| compound | symmetry | functional | E_form [eV per atom] | measured |
|---|---|---|---|---|
| Cs1 F5 Tl4 | P4/n | PBE | -1.91 | - |
| half-Heusler HfPdSn | - | PBEsol | -0.75 | - |
| Cs2 Nb1 Se6 Ti1 | Cm | r2SCAN+rVV10 | -1.21 | - |
| Br6 Re1 V1 | P31m | r2SCAN+U+rVV10 | -0.73 | - |
| B4 Ti1 U1 | P6/mmm | r²SCAN | -0.86 | - |
| Cu1 Li1 O8 Re2 | F-43m | r²SCAN | -1.67 | - |
| Ga2 Lu12 Ni5 | Imm2 | r²SCAN | -0.37 | - |
| Mn2 O6 W1 | P6₃22 | r2SCAN+rVV10 | -2.16 | - |
| K3AuSn4 | Pmmn | r²SCAN | -0.39 | - |
| Ra2PbFeO6 | I4mm | r²SCAN | -1.96 | - |
| B1 C1 Co2 O6 | P-1 | r²SCAN | -1.61 | - |
| Mn1 O6 V2 | C222 | r²SCAN | -2.41 | Mn1 O6 V2 (C2/m): formation enthalpy = -477.9 kcal/mol (powder, 298.15 K, from the elements, solution calorimetry) |